Calculated properties

Q: What does PBEsol + Boltzmann transport with a constant mean free path give for cubic Mg (space group Im-3m, cubic) (r2SCAN structure) (remark: the same calculation in r2SCAN missed its lab check; the lattice has imaginary phonons at 295 K in one or more functionals)?
A: The effective carrier density derived from the magnitude of the averaged Hall coefficient at 295 K is 9.92 ×10²² cm⁻³ and the 295 K Hall mobility per nm of MFP is 0.750 cm² V⁻¹ s⁻¹.

Task: estimate the PBEsol + Boltzmann transport result for tetragonal Mg-In compound MgIn (space group P4/mmm, tetragonal) (remark: the same calculation in r2SCAN missed its lab check).
Answer: phonon-limited electrical resistivity along a at 373 K 6.10 μΩ·cm, phonon-limited electrical resistivity along c at 373 K 7.60 μΩ·cm and orientationally averaged phonon-limited resistivity at 373 K 6.53 μΩ·cm

Q: What does rev-vdW-DF2 give for the Si-terminated CoSi2(111) slab with Cl substituted at one Si site 6.1 Å below the surface (remark: this method missed its lab check on pure metals; the thin clean slab is slightly more stable with its upper planes slid)?
A: The substitution energy of Cl for Si (Cl referenced to gas-phase HCl minus ½ H2, Si to solid Si) is 2.99 eV.

Q: What does DFT (r2SCAN) give for a Ga atom (neighbours O at 1.84, 1.88, 1.92 and 1.92 Å; nearest metal Ga at 2.99 Å; 1.81 Å from the defect) at an O vacancy (charge +1; the missing O was bonded to 3 Ga; nearest metals Ga at 1.8 Å, Ga at 1.8 Å, Ga at 2.1 Å, Ga at 3.6 Å and Ga at 3.7 Å) in amorphous In-Ga oxide (In:Ga = 1:5) (remark: not checked against measurements; a learned potential made the glass; this method's Ga and In couplings were 30 to 70% too small in two measured radicals; the isotropic part lacks core polarization; this form is never the stable one in HSE06)?
A: The Fermi contact term of the ⁶⁹Ga nucleus is 154 MHz, the principal value of A(⁶⁹Ga) with the smallest magnitude is 145 MHz, the intermediate-magnitude principal value of the ⁶⁹Ga hyperfine tensor is 146 MHz and the gallium-69 principal hyperfine parameter A of largest magnitude is 170 MHz.

Q: What does DFT (r2SCAN) give for a B_Si-F_C pair in 4H-SiC (4H polytype, charge 0, on the C site with 4 Si at 1.89 Å and the Si site with 4 C at 1.89 to 1.90 Å)?
A: The Bader atomic charge at a single Si site (distance to defect centre: 5.5 Å) is 2.72 e.

Task: estimate the CCSD(T)//PBE0-D3(BJ) result for the gas-phase reaction VO(OiPr)3 + NH3 → VO(NH2)(OiPr)2 + iPrOH (remark: not checked against measurements).
Answer: ΔH(298 K) of reaction 62.3 kJ mol⁻¹

Task: estimate the DFT (PBEsol) result for wurtzite GaN containing 16.7 at.% gadolinium relative to total cations ((0001) film at +3% biaxial strain, one quasi-random Ga40Gd8N48 cell, single domain) (remark: not checked against measurements).
Answer: C11 237 GPa, C12 94 GPa, C13 94 GPa, C33 237 GPa and C44 79 GPa

Task: estimate the r2SCAN on r2SCAN+rVV10 geometries result for a C atom (in C6H19HfN4; bonded to 3 H and N; one of 2 alike) of the adsorbed product of the step O-Hf(NEtMe)3* + N2H4 → O-Hf(NEtMe)2(NHNH2)* + HNEtMe (earlier: Hf(NEtMe)4 binds at O-H and loses NEtMe as HNEtMe) on hydroxylated α-cristobalite SiO2(101) (single silanols, 4.9 OH/nm²) (coverage 0.61 per nm²) (remark: the product may have lower forms).
Answer: ground-state QTAIM charge of C 0.36 e, Bader charge on core-ionised C, counting the hole's positive charge -0.74 e, adsorbate Bader electron gain in the core-hole state (overstates charge transfer) 0.10 and spread of the C 1s initial-state shifts across like atoms (highest minus lowest) 0.26 eV

Task: estimate the r2SCAN+rVV10 result for the reaction O-[C3H9Si]* + Ru(EtCp)2 → O-Ru(EtCp)* + [C3H9Si]EtCp (Ru(EtCp)2 = bis(ethylcyclopentadienyl)ruthenium) at a full inhibitor layer of (dimethylamino)trimethylsilane (bound by SiMe3(NMe2) + H* → SiC3H9* + C2H7N; 3.4 per nm²), less one molecule per cell, on OH/H-terminated Si(100)-(2×1) (one of each per dimer, all OH on the same side of the dimer row) (1.18 nm² cell) (remark: not checked against measurements; from a constrained structure, not a true saddle).
Answer: apparent barrier (transition state vs. separated reactants) 4.04 eV and surface reaction barrier starting from the adsorbed state 4.97 eV

Q: What does harmonic transition-state theory on optB88-vdW//rev-vdW-DF2 give for the loss of one I atom from adsorbed SiI3 to the Mo(321) surface, leaving SiI2* and I* (remark: the same calculation in rev-vdW-DF2 missed its lab check on barriers; a reactant or product has no intact minimum; further bonds break past the saddle)?
A: The lg(k_fwd/s⁻¹) at 200 °C is 11.9, the lg(k_fwd/s⁻¹) at 300 °C is 12.0 and the lg(k_fwd/s⁻¹) at 400 °C is 12.0.

Task: estimate the HSE06 on r2SCAN+rVV10 geometries result for polar orthorhombic (Pca21) HfO2 with Sr on 3.12% of the cation sites and compensating vacancies on 1.56% of the O sites ((111) film at -3% biaxial strain, one quasi-random Hf31SrO63 cell, uniform polarization reversal with the polar and spacer layers swapping roles).
Answer: theoretical band gap E_g (at the transition state) 5.44 eV

Task: estimate the LC-ωPBE-D3(BJ)/SMD//B3LYP-D4 result for the aqueous reaction SiF3-NHSiH3 + H2F3⁻ (Si–N scission, SiN_x cluster model) (3 further explicit waters, etchant at 1 mol/L, associative path) (remark: this method missed its lab check; the change with temperature is unreliable; ωB97M-V's Si-N barriers are far below those from measured etch rates).
Answer: log10 of the per-bond transition state theory rate in s⁻¹ at 80 °C in 1 M etchant 6.4

Task: estimate the r2SCAN+rVV10 result for the reaction O-H* + Hf(NEtMe)4 → O-Hf(NEtMe)3* + HNEtMe (Hf(NEtMe)4 = tetrakis(ethylmethylamido)hafnium) at a full inhibitor layer of acetylacetone (enol) (bound by Hacac + OH* → C5H7O2* + H2O; 3.3 per nm²), less one molecule per cell, on amorphous HfO2 with 6.7 OH per 100 Å² of surface (1.19 nm² cell) (remark: one patch of a glass that a learned potential made).
Answer: Bader charge on the reacting O atom in the transition state -1.36 e, Bader charge on the reacting H atom in the transition state 0.44 e, Bader charge on the reacting Hf atom in the transition state 2.54 e and Bader charge on the reacting N atom in the transition state -1.16 e

Q: What does r2SCAN + Boltzmann transport with a constant mean free path give for tetragonal LuNi2B2C (space group I4/mmm, tetragonal) (r2SCAN structure) (remark: not checked against measurements)?
A: The transverse orbital magnetoresistance Δρ/ρ at Bλ = 100 T nm (averaged over three axes) is 1.2 %, the transverse orbital magnetoresistance Δρ/ρ at Bλ = 1000 T nm (averaged over three axes) is 28 %, the orbital magnetoresistance with field parallel to current (average of three axes, B times mean free path = 100 T nm) is 0.61 % and the orbital magnetoresistance with field parallel to current (average of three axes, B times mean free path = 1000 T nm) is 16 %.

Task: estimate the r2SCAN+rVV10 result for gadolinium and niobium co-doped Hf0.5Zr0.5O2, monoclinic P21/c polymorph, 12.5% and 12.5% of cation sites respectively (stress-free, one quasi-random Hf12Zr12Gd4Nb4O64 cell) (remark: not checked against measurements).
Answer: VRH bulk modulus 151 GPa and VRH shear modulus 89 GPa

Q: What does transition-state theory on CCSD(T)//PBE0-D3(BJ) give for the gas-phase reaction Se(OtBu)2 + H2O → Se(OH)(OtBu) + tBuOH (remark: not checked against measurements; the barrier from the reactants' complex may be much higher)?
A: The log10(k_obs/s⁻¹) under pseudo-first-order conditions, 100 Pa co-reactant, 200 °C is -13.4, the log10(k_obs/s⁻¹) under pseudo-first-order conditions, 100 Pa co-reactant, 300 °C is -10.7 and the log10(k_obs/s⁻¹) under pseudo-first-order conditions, 100 Pa co-reactant, 400 °C is -8.7.

Task: estimate the HISS result for a Si dangling bond (backed by two Ge and one Si) with P in place of the Si near the interface of HfO2/SiO2 on Si0.75Ge0.25(001) strained to Si (0.6 Å into the Si0.75Ge0.25 from interface 4, the lower (001) face of Si0.75Ge0.25 against SiO2) (remark: one site in one model; not checked against measurements).
Answer: passivation reaction energy (negative if exothermic) exchanging atoms with black P and Si (Fermi level at mid-gap of Si0.75Ge0.25) -1.48 eV

Q: What does HSE06 ΔSCF on r2SCAN geometries give for an O atom (neighbours Zn at 2.02 Å (which has 3 O), Zn at 2.03 Å (4 O), In at 2.16 Å (6 O), In at 2.17 Å (6 O); 2.52 Å from the defect) at an O vacancy (charge 0; the missing O was bonded to 1 Ga and 2 Zn; nearest metals Ga at 1.5 Å, Zn at 1.5 Å, Zn at 2.2 Å, Ga at 3.2 Å and Ga at 3.6 Å) in amorphous form of InGaZnO4 (remark: not checked against measurements; a learned potential made the glass)?
A: The O 1s core-level binding energy shift relative to the O average in the defect-free film is -0.50 eV.

Q: What does LC-ωPBE-D3(BJ)/SMD//B3LYP-D4 give for the aqueous cleavage of the Si-Cl bond of Si(OSiH3)3-Cl (a cluster model of SiO2 with leftover Cl) by HF (3 further explicit waters, etchant at 1 mol/L, direct path with no adduct) (remark: this method missed its lab check)?
A: The maximum Gibbs energy rise from the reactants or any minimum to a later transition state at 25 °C is 55.2 kJ mol⁻¹ and the log10 of the per-bond transition state theory rate in s⁻¹ at 25 °C in 1 M etchant is 3.1.

Q: What does hybrid DFT (HSE06) give for a C_O-N_O pair in monoclinic hafnium zirconium oxide HfZrO4 (space group Pc, monoclinic) (an ordered alloy, in its lowest form at each charge) (remark: the supercell may bias an open shell's anisotropy; not checked against measurements)?
A: The CTL (+1/0) referenced to the valence band edge, cell volume changed hydrostatically by -1.5% is 3.552 eV, the CTL (+1/0) referenced to the valence band edge, cell volume changed hydrostatically by +1.5% is 3.650 eV, the (+1/0) charge transition level above the VBM at -2% biaxial strain in the (001) plane is 3.642 eV, the (+1/0) charge transition level above the VBM at +2% biaxial strain in the (001) plane is 3.610 eV, the thermodynamic transition level ε(+1/0) relative to the valence band maximum, uniaxial stress along [100] giving -1% strain is 3.586 eV and the thermodynamic transition level ε(+1/0) relative to the valence band maximum, uniaxial stress along [100] giving +1% strain is 3.610 eV.

Task: estimate the optB88-vdW//rev-vdW-DF2 result for the rearrangement of adsorbed Ta(NH)F4 to adsorbed Ta(HF)NF3 on the N-terminated (10-11) surface of ε-TaN (remark: the same calculation in rev-vdW-DF2 missed its lab check).
Answer: E_a from the adsorbed reactant 1.64 eV

Task: estimate the PBEsol + non-self-consistent spin-orbit coupling on rescaled r2SCAN geometries result for a freestanding (100) thin film (t = 0.69 nm) of tetragonal niobium arsenide NbAs (space group I41md, tetragonal) (4 atomic layers, with 2.4 H atoms/nm² adsorbed in an ordered layer on the top face) (remark: a slightly lower magnetic state may exist).
Answer: Fermi-level DOS normalized per conductor atom 0.742 states/(eV atom)

Task: estimate the RPBE on rescaled r2SCAN geometries result for diffusion of interstitial H in hexagonal titanium boride TiB2 (space group P6/mmm, hexagonal) (remark: not checked against measurements).
Answer: migration barrier for 3D diffusion without ZPE correction 1.47 eV and migration energy E_m for three-dimensional diffusion including r2SCAN ZPE 1.48 eV

Q: What does B2GP-PLYP-D3(BJ)//ωB97X-D3(BJ) give for the electron-induced heterolytic dissociation LaCl3(C2H4) → LaCl3⁻ + C2H4⁺ in the gas phase (remark: not checked against measurements)?
A: The thermochemical threshold at 0 K is 9.56 eV.

Q: What does rev-vdW-DF2//r2SCAN+rVV10 give for the reaction [C4H9S]* + AlMe3 → Me* + [C4H9S]AlMe2* (AlMe3 = trimethylaluminium) at a full inhibitor layer of butanethiol (bound by BuSH → C4H9S* + ½ H2; 5.7 per nm²), less one molecule per cell, on Ru(0001) (clean surface) (1.57 nm² cell) (remark: not checked against measurements)?
A: The final-state energy with products adsorbed, relative to reactants at infinite separation is -0.73 eV.

Task: estimate the r2SCAN+rVV10 result for one nickel atom on an unsupported, defect-free monolayer of 1T-SnS2 (where it lands).
Answer: Hirshfeld-partitioned spin magnetization on Ni 0.00 μ_B, N↑ − N↓ 0 μ_B and nearest-neighbour Ni–Sn distance 2.36 angstrom

Q: What does rev-vdW-DF2//r2SCAN+rVV10 give for the reaction Si2H6(g) → SiH3* + SiH3* (dissociative adsorption) at the two atoms of one dimer (bare Si and bare Si) on Si(001)-(2×1):H with one P atom in the nearest like top-layer position not directly bonded to the reaction site, which is itself not part of the H coverage (no H on P, 2.36 nm² cell) (remark: not checked against measurements)?
A: The pre-reaction adsorption energy, negative when bound is -0.45 eV and the E_rxn (product vs. separated reactants) is -2.52 eV.

Q: What does DFT (PBEsol) give for Ti lattice sites left vacant at random in cubic titanium nitride TiN (space group Fm-3m, cubic) (2.9 per 100 lattice sites, or 6% of the Ti sites)?
A: The typical Ti–Ti NN distance is 2.91 angstrom, the typical separation of Ti from its nearest N neighbour is 2.06 angstrom and the typical N–N NN distance is 2.92 angstrom.

Q: What does r2SCAN+rVV10 give for zinc blende AlN with Mg on 16.7% of the cation sites and Zr on 16.7% of the cation sites (stress-free, one quasi-random Al32Mg8Zr8N48 cell) (remark: not checked against measurements)?
A: The energy above the wurtzite phase is 63.1 meV per formula unit.

Task: estimate the HSE06 (relaxed in HSE06) result for the N-for-O substitution in amorphous In-Zn oxide with 2 In to every 1 Zn (at an O site originally bonded to In at 2.04 Å, In at 2.05 Å, In at 2.11 Å) (remark: a learned potential made the glass; not checked against measurements, and a related check on crystals missed; one site in one model).
Answer: E_c − ε(0/-) 0.50 eV and ε(0/-) − E_v 1.49 eV

Q: What does DD-r2SCAN give for a Sn_Ga-v_Ga pair in gallium nitride GaN (net spin 2 μB at charge 0 and 1 μB at charge -1) (remark: such values missed their lab check)?
A: The structural relaxation energy of the q = 0 state from the atomic positions of the q = -1 state is 0.63 eV, the HR factor, q = 0, starting at the q = -1 geometry is 15, the effective phonon energy at charge 0, 0/-1 configuration coordinate is 37 meV, the structural relaxation energy of the q = -1 state from the atomic positions of the q = 0 state is 0.65 eV, the HR factor, q = -1, starting at the q = 0 geometry is 15 and the effective phonon energy at charge -1, 0/-1 configuration coordinate is 39 meV.

Task: estimate the transition-state theory on r2SCAN-D4//PBE0-D3(BJ) result for the gas-phase reaction TaCl4(NEtMe) → TaHCl4 + MeN=CHMe (remark: not checked against measurements; the saddle lies below the separated products).
Answer: log10 of the HPL rate constant k∞ in s⁻¹ at 200 °C -4.5, log10 of the HPL rate constant k∞ in s⁻¹ at 300 °C -1.4 and log10 of the HPL rate constant k∞ in s⁻¹ at 400 °C 0.7